crystal & space group & case & functional & remark & result \\
\hline
amorphous Ga-Zn oxide (Ga:Zn = 5:1) & - & O atom (bonded to 2 Ga and 1 Zn; 3.46 Å from the defect) at an O vacancy (charge 0; the missing O was bonded to 1 Ga and 2 Zn; nearest metals Ga at 1.5 Å, Zn at 1.6 Å, Zn at 2.5 Å, Ga at 3.2 Å and Ga at 3.5 Å) & r²SCAN & such values missed their lab check; a learned potential made the glass & ¹⁷O quadrupolar coupling constant C_Q 4.91 MHz; η_Q 0.23 \\
monoclinic O2Zr & - & Cr-for-Zr substitution, charge 0, spin 1, about C1 symmetry, nucleus: O with 1 Cr at 1.80 Å and 2 Zr at 2.15 to 2.20 Å, 1.8 Å from the atom with the most spin & HSE06 & - & site-projected net spin of p character (PAW sphere) -0.037 electrons \\
gaseous SiF(NMe2) & - & name: (dimethylamido)fluorosilicon & binary-encounter-Bethe (BEB) theory on G0W0 levels//ωB97X-D3(BJ) & not checked against measurements & E(σ_max) for electron-impact ionization 77 eV \\
ordered Hf0.5Zr0.5O2 & Pc & C-for-O substitution neighboring a Sc-for-Hf substitution, polar orthorhombic phase, Hf and Zr in alternate (001) planes, charge +2, spin 1/2, on the O site with 1 Hf and 2 Zr at a mean 2.11 Å, about C1 symmetry, nucleus: C with 2 O at 1.36 to 1.41 Å, 1 Zr at 2.22 Å, 1 Sc at 2.26 Å and 1 Hf at 2.66 Å, part of the defect and with the most spin & r2SCAN on HSE06 geometries & in a test radical the isotropic part was over 25% off the all-electron value & isotropic HFCC for ¹³C 116 MHz; dipolar part of the ¹³C hyperfine interaction, (A∥ − A_iso)/2 62.8 MHz \\
cubic Y2O3 & Ia-3 & Ni on Y's site, on the Y site with 6 O neighbours at a mean 2.28 Å, net spin 1 μB at charge -2 and 0 μB at charge -3, in a metastable form at charge -2 & HISS & it has rearranged away from the named sites; a lower electronic state was found; the host also self-traps holes; such values missed their lab check & emission linewidth at 0 K for hole capture by the -3 charge state 0.48 eV \\
gaseous SnH2(NCMe) & - & name: (acetonitrile)dihydridotin & binary-encounter-Bethe (BEB) theory on G0W0 levels//ωB97X-D3(BJ) & not checked against measurements & Maxwellian-averaged ionization rate coefficient at an electron temperature of 2 eV 1.3e-15 m³/s; Maxwellian-averaged ionization rate coefficient at an electron temperature of 3 eV 6.7e-15 m³/s; Maxwellian-averaged ionization rate coefficient at an electron temperature of 5 eV 3e-14 m³/s; Maxwellian-averaged ionization rate coefficient at an electron temperature of 10 eV 1.1e-13 m³/s \\
hydroxylated monoclinic HfO2(-111) with 2.3 singly coordinated and 2.3 bridging OH per nm², after OH-for-Cl exchange at 3.1 per nm² & - & one impact of a neutral 25 eV Ar atom, incident along the normal, aimed at a point 0.1 Å from the highest Hf atom, on a line that passes 1.87 Å from O at the top and 0.10 Å from Hf 1.0 Å below the top, slab at 0 K & r2SCAN molecular dynamics & not checked against measurements; one trajectory, not a mean & exit angle of the scattered Ar from the surface normal 22 deg; θ_scat of reflected Ar (measured from the incident direction) 158 deg \\
H_i in a-In-W-Zn-O (In:W:Zn = 3:1:2) & - & charge -1, with H bonded to Zn at 1.64 Å, Zn at 1.79 Å, and 2.67 Å from the nearest O & r²SCAN & a learned potential made the glass; this method's wavenumbers just missed their lab check & harmonic ν_max of H 1494 cm^-1; Bader net charge on hydrogen -0.40 e \\
Al8SbAs7 & F-43m & interstitial Ti, an ordered alloy & r2SCAN with HSE06 band edges & a lower state may be missing; less sure for a partly filled d or f shell & (+2/+1) charge transition level above the VBM 0.56 eV; (+2/+1) charge transition level below the CBM 1.09 eV \\
amorphous indium-zinc oxide (1:3 In:Zn) & - & In atom (bonded to 5 O at 2.09 to 2.28 Å), defect-free, quenched sample 5 & r2SCAN with semicore states & such values missed their lab check, which had only other elements; a learned potential made the glass & QCC C_Q for In-115 195 MHz \\
Sc substituting for Cu at the Σ5 (310)[001] symmetric tilt grain boundary in fcc Cu & - & one Sc atom per 0.20 nm² of boundary, pulled along its normal at 0 K with the lateral lattice held, 40-site bicrystal 3.6 Å across at its narrowest with boundaries 12 Å apart, strain counted from the clean bicrystal's length, tension positive & RPBE & - & normal stress σ at a strain of 0% -2.5 GPa; normal stress σ at a strain of 3% 1.7 GPa; normal stress σ at a strain of 6% 5.3 GPa; normal stress σ at a strain of 9% 8.4 GPa; normal stress σ at a strain of 12% 11.0 GPa; normal stress σ at a strain of 15% 12.8 GPa \\
adsorbate-free Rh(111) & - & band of the skeletal bend at C bonded to Ni, O and Rh (mixed with the skeletal bend at Ni bonded to three C and three Rh; skeletal bend at Rh bonded to C, Ni and 9 Rh; the higher in wavenumber of 2 such; 3 modes per cell) at the reacting site after the step Ni(CO)4 → Ni(CO)3* + CO*, 1.0 nm² cell & r2SCAN+rVV10 & such values missed their lab check in r2SCAN+rVV10; the product may have lower forms & intensity-weighted band centre (harmonic) 403 cm^-1 \\
O dangling bond with three Hf back bonds close to the interface of amorphous HfO2 on monolayer MoS2 & - & 1.4 Å into the amorphous HfO2 from interface 2, total charge 0, reaction: O-H + H′2 → O-H′ + HH′ & r2SCAN+rVV10 + transition-state theory with a kT/h prefactor & one path at one site in one model; more than one step, with one saddle converged; not checked against measurements & lg(k_f/s⁻¹), ZPE-corrected, at 125 °C 0.9; lg(k_f/s⁻¹), ZPE-corrected, at 400 °C 6.1; zero-point-corrected log10 of the reverse reaction rate in s⁻¹ at 125 °C 0.9; zero-point-corrected log10 of the reverse reaction rate in s⁻¹ at 400 °C 6.1 \\
an antiparallel bilayer of CdCl2 on ZrSe2 in AbC CbA stacking & - & sites lettered from the bottom, anions in capitals, strained to a common lattice & HSE06-D3(BJ) on r2SCAN+rVV10 geometries & not checked against measurements; sensitive to the layer spacing, which this method didn't relax & stacking energy ΔE_stack relative to the AbC AcB registry 92.33 meV per unit cell \\
non-crystalline In–Ga–Zn oxide with [In]:[Ga]:[Zn] = 1:4:1 & - & Ga atom (with a share of the trapped electrons; neighbours O at 1.92, 1.93, 2.11 and 2.11 Å; nearest metal Ga at 2.48 Å; 2.54 Å from the defect) at an O vacancy holding one H (charge -1; as H on metal; the missing O was bonded to 1 In and 3 Ga; nearest metals Ga at 1.8 Å, Ga at 2.0 Å, In at 2.5 Å, Ga at 2.5 Å and Ga at 3.1 Å) & HSE06 on r2SCAN geometries & such values missed their lab check; a learned potential made the glass; metals trap two of the electrons, and in HSE06 such forms are almost never as stable as charge +1 & C_Q(⁷¹Ga) -29.5 MHz; η_Q 0.19 \\
magnesium and tantalum co-doped HfO2, antipolar orthorhombic phase (Pbca), at 6.25% and 12.5% of cation sites, respectively & - & stress-free, one quasi-random Hf26Ta4Mg2O64 cell & r2SCAN+rVV10 & - & average Bader charge per Ta atom 3.03 e; average Bader charge per Hf atom 2.73 e; average Bader charge per Mg atom 1.78 e; average Bader charge per O atom -1.35 e \\
gas-phase dissociative electron attachment e⁻ + Zr(OMe)4(SMe2) → Zr(OMe)3(SMe2)⁻ (as loosely held pieces) + OCH3 & - & - & r2SCAN-D4//ωB97X-D3(BJ) & not checked against measurements & thermodynamic threshold (T = 0 K) 4.55 eV \\
tetragonal MoSi2(110) ∥ 3C-SiC(111) (Si-terminated) coincidence interface with Cu on an Mo site & - & substituting for Mo 1.3 Å from the interface plane, one solute atom per 0.71 nm², matched at 4:9 surface cells, rotated by 0.1°, SiC strained by -2% and -2.3% & r²SCAN & not checked against measurements; an idealized interface, with no sites tried inside the SiC & energy of the segregated solute minus that of the solute on a substitutional site in bulk MoSi2 -1.91 eV \\
N3Nb4 & I4/mmm & solute Cr atoms, rich limits set by the pure elements or spontaneous vacancies, ignoring other compounds & PBEsol on r2SCAN geometries & not checked against measurements & equilibrium E_a for interstitial diffusion from the ground-state site, Nb-rich 5.98 eV; equilibrium E_a for interstitial diffusion from the ground-state site, N-rich 8.02 eV \\
hydroxylated wurtzite ZnO(0001), with 5.6 bridging OH per nm² & - & O atom (in C2H5OZn; bonded to C and Zn) of the adsorbed product of the step O-ZnEt* + N2O → O-Zn(OEt)* + N2 (earlier: ZnEt2 binds at O-H and loses Et as C2H6), coverage 0.92 per nm² & PBEsol ΔSCF on r2SCAN+rVV10 geometries & not checked against measurements; the slab has an unscreened polarization field; the product may have lower forms & O 1s core-level shift (CLS) from the line of O bound to N in gas-phase N2O -7.96 eV \\
the gas-phase abstraction IrH(CO)4 + O → Ir(CO)4 + OH & - & - & ωB97X-D3(BJ) & - & reacting Ir-H bond length in reactant 1 1.62 Å; Mayer bond order (MBO) of the reactive Ir–H bond in the first reactant 0.76; q(Ir) (Hirshfeld, reactant 1) -0.02 e \\
reaction Ni(tmeda)Cl2* + H* → Ni(tmeda)Cl* + HCl* on Al-terminated Ni2Al3(10-11) & - & tmeda: tetramethylethylenediamine & harmonic transition-state theory on rev-vdW-DF2 & this method missed its lab check on barriers; the path may rise further; only an estimate, as no saddle converged & lg(k_f/s⁻¹) at 200 °C, site-normalised, unit coverages -17.2; lg(k_f/s⁻¹) at 300 °C, site-normalised, unit coverages -11.6; lg(k_f/s⁻¹) at 400 °C, site-normalised, unit coverages -7.7; log10(k_rev/s⁻¹) at 300 °C, per site at unit coverages 1.2 \\
α-cristobalite SiO2(101) with 4.9 single silanols per nm² & - & reaction O-Cu(hfac)* + H2O → O-Cu(OH)* + Hhfac (co-reactant's ligand exchange; following O-H* + Cu(hfac)2 → O-Cu(hfac)* + Hhfac; the grafted Cu is bonded to one O of the surface), 1.63 nm² cell & r2SCAN+rVV10 & not checked against measurements & pre-reaction adsorption energy, negative when bound -1.06 eV; reaction energy from separated reactants to separated products 0.94 eV; pre-desorption reaction energy, from separated reactants to adsorbed products 0.33 eV; E_des (product) 0.61 eV \\
Ge diffusing along the Σ11 (113)[1-10] STGB of fcc Ir & - & - & RPBE & the same calculation in r2SCAN missed its lab check & activation energy for migration of the Ge–vacancy pair on Ir sites along [1-10] 1.46 eV; activation energy for migration of the Ge–vacancy pair on Ir sites along [33-2] 2.24 eV \\
Ru & P63/mmc & ordered alloy formed by replacing 1 out of every 16 Ru atoms with Hf, neutral Ru15Hf cell of symmetry P-6m2, in tension along [0001], other stresses relaxed & RPBE & not checked against measurements; earlier instabilities weren't tested; the pure host has one before its peak & ideal tensile strength (first maximum of the true stress) 30.5 GPa; nominal tensile strain at the stress maximum 12.5 %; ideal tensile strength change (σ_alloy − σ_host)/σ_host -23.4 % \\
gaseous Mg(EtCp)F⁻ & - & doublet, anion of: (ethylcyclopentadienyl)fluoromagnesium & ωB97X-D3(BJ) & - & ZPE 3.852 eV \\
Si & Fd-3m & zirconium replacing silicon at the Shockley partial of 90° character, Burgers vector 1/6⟨112⟩, line along ⟨110⟩, glide plane (111), core structure: glide set, with the double-period reconstruction, one defect per 15.4 Å of line & r²SCAN & - & shortest bond length of Zr at the dislocation core in the 0 charge state 2.61 Å; q_Löwdin(Zr) at the dislocation core, defect charge q = 0 0.50 e; distance from the dislocation core center to the most stable site, q = 0 2.3 Å; excess Voronoi volume of its most stable site in the clean dislocation core, for charge state 0 -2.7 % \\
rhombohedral BaO3Ti & - & Ru-for-Ti substitution & r²SCAN & - & net atomic charge of Ru from Bader analysis, defect charge state -2 1.36 e \\
amorphous gallium-zinc oxide (1:1 Ga:Zn) & - & Zn atom (bonded to 4 O; 3.84 Å from the defect) at an O vacancy (charge +2; the missing O was bonded to 3 Ga; nearest metals Ga at 1.8 Å, Ga at 1.8 Å, Ga at 2.3 Å, Zn at 3.3 Å and Zn at 3.4 Å) & r²SCAN & not checked against measurements; a learned potential made the glass; includes a lasting rearrangement of the glass; without the cell's charged background, about 0.2 eV higher per unit of positive charge; with the core hole its sign may differ & initial-state Zn 1s core-level binding energy shift relative to the Zn average in the defect-free film -0.34 eV; change in the atom's initial-state Zn 1s binding energy on introducing the defect -0.23 eV \\
RuBr(H2O)5⁺ (aq) & - & octahedral, singlet & ωB97M-V/SMD//B3LYP-D4 with 12 explicit outer waters & - & net IAO charge on the outer-sphere waters 0.36 e \\
reconstructed hydroxylated tetragonal SrTiO3(001), SrO-terminated, with OH bridging two Sr and lattice OH, after adsorbing 6.6 HF per nm² & - & 1.21 nm² cell & r2SCAN+rVV10 & a rebuilt layer, which a real surface needn't reach; from a provisional projection & mean ICOHP per H-O bond, added H with 1 O neighbors -9.33 eV; ICOBI bond index of the H–O bonds, averaged over added H with O coordination number 1 0.74 \\
the gas-phase abstraction WH2Cp2 + Br → WHCp2 + HBr & - & - & ωB97M-V//ωB97X-D3(BJ) & this method missed its lab check on transition metals' reaction enthalpies; strong spin-orbit coupling is left out & enthalpy of reaction at 298 K -55.4 kJ/mol; Δ_rG(100 °C, 1 bar) -67.9 kJ/mol; Δ_rG(200 °C, 1 bar) -71.0 kJ/mol; Δ_rG(300 °C, 1 bar) -74.2 kJ/mol; Δ_rG(400 °C, 1 bar) -77.2 kJ/mol \\